{"compound": "RbCr(SO4)2", "space_group": "P-3", "method": "r2SCAN+U", "rms displacement along one axis at 0 K (Rb) [Å]": 0.054, "rms displacement along one axis at 0 K (Cr) [Å]": 0.039, "rms displacement along one axis at 0 K (S) [Å]": 0.041, "rms displacement along one axis at 0 K (O) [Å]": 0.061}
{"compound": "IrS4", "space_group": "P21/c", "method": "r2SCAN+rVV10", "rms displacement along one axis at 0 K (Ir) [Å]": 0.031, "rms displacement along one axis at 0 K (S) [Å]": 0.049}
{"compound": "NbFe3Ba3Si2O14", "space_group": "P321, #150", "method": "r2SCAN+U", "rms displacement along one axis at 0 K (Ba) [Å]": 0.038, "rms displacement along one axis at 0 K (Fe) [Å]": 0.041, "rms displacement along one axis at 0 K (Nb) [Å]": 0.036, "rms displacement along one axis at 0 K (Si) [Å]": 0.043, "rms displacement along one axis at 0 K (O) [Å]": 0.062}
{"compound": "PbSeO4", "space_group": "P21/c", "method": "r²SCAN", "rms displacement along one axis at 0 K (Pb) [Å]": 0.038, "rms displacement along one axis at 0 K (Se) [Å]": 0.039, "rms displacement along one axis at 0 K (O) [Å]": 0.069}